Simulation summary

In2PbF4 (space group I4/mmm) by r²SCAN -> directional harmonic mean hole mass ⟨1/mh*⟩⁻¹ 1.729 mₑ
ZnCd3Ga2N2O4 (space group P1) by r²SCAN -> directional harmonic mean hole mass ⟨1/mh*⟩⁻¹ 0.934 mₑ, formation energy referenced to the Cmc21 phases of Zn₂GaNO₂ and Cd₂GaNO₂ 8.237 meV per atom